DFT results

formula; system; theory; remark; net Bader charge of the reacting Pd atom at the saddle point [e]; net Bader charge of the reacting W atom at the saddle point [e]; net Bader charge of the reacting Cl atom at the saddle point [e]
bare Pd(111); reaction WCl5 → WCl4* + Cl* (dissociative adsorption), 1.05 nm² cell; r²SCAN+rVV10; "its electronic state is in doubt; r2SCAN+rVV10's magnetism here may be an artefact"; -0.04; 1.85; -0.45